We ran HSE06-D3(BJ)//r2SCAN+rVV10 on the reaction [C2H3O2]* + Mo(cht)(CO)3 → [C2H3O2]Mo(cht)(CO)2* + CO (Mo(cht)(CO)3 = tricarbonyl(cycloheptatriene)molybdenum) at a full inhibitor layer of acetic acid (bound by AcOH + OH* → C2H3O2* + H2O; 3.4 per nm²) on amorphous SiO2 with 4.1 OH per nm² (1.45 nm² cell) (remark: not checked against measurements; an unconfirmed saddle; one patch of a glass that a learned potential made; the slab has a lower form) and found that its apparent activation energy relative to the separated reactants is 0.87 eV and its activation energy E_a referenced to the adsorbed state is 1.64 eV.